Computed values

monoclinic hafnium oxide, S-for-O substitution paired with a Ba-for-Hf substitution (S(O)–Ba(Hf)), charge -1, spin 1/2, on the O site with 3 Hf at a mean 2.08 Å, about C1 symmetry, nucleus: Hf with 7 O at 2.05 to 2.24 Å and 1 S at 2.71 Å, 2.71 Å from the atom with the most spin
functional: DD-PBE0 on HSE06 geometries
remark: this charge is never the stable one; the isotropic part lacks core polarization
isotropic component of the ¹⁷⁷Hf hyperfine tensor: -11.2 MHz
¹⁷⁷Hf anisotropic hyperfine parameter b (A∥ = a + 2b): 0.31 MHz

HZO (HfZrO4) in Pc, F-for-O substitution paired with an Al-for-Zr substitution (F(O)–Al(Zr)), polar orthorhombic phase, Hf and Zr in alternate (001) planes, charge -1, spin 1/2, on the O site with 1 Hf and 2 Zr at a mean 2.11 Å, about C1 symmetry, nucleus: Hf with 7 O at 2.05 to 2.25 Å, 3.44 Å from the atom with the most spin
functional: HSE06
remark: hardly checked against measurements for such a metal; the isotropic part lacks core polarization
isotropic component of the ¹⁷⁷Hf hyperfine tensor: 30.6 MHz
¹⁷⁷Hf anisotropic hyperfine parameter b (A∥ = a + 2b): -0.75 MHz